{"formula": "Al1 Sb1 Te1 Zn1", "sg": "R3m", "xc": "DD-r²SCANH with spin-orbit coupling", "theoretical electronic band gap [eV]": 1.9}